crystal, space group, functional, remark, volume [Å³/atom]
BaSrTiSnO6, #216, SevenNet-l3i5 (machine-learned potential), -, 13.5
Pb4STeSe2, #123, DFT-r2SCAN, -, 30.3
InSbS2Se, P21/m, r²SCAN+D3(BJ)-ATM, -, 26.6
Hf8Al3GaS2, #1, DFT-PBEsol, doubtful: it relaxed to a cell whose proportions differ from the given one's by over 8%, 18.7
TaRu3, #166, DFT-r2SCAN, -, 14.5
Li2SnS2Se, #36, LAK, -, 23.9
Y5AuSe4, #87, DFT-PBEsol, -, 23.5
CrZrTaC3, #44, MACE-MPA-0 (machine-learned potential), -, 10.9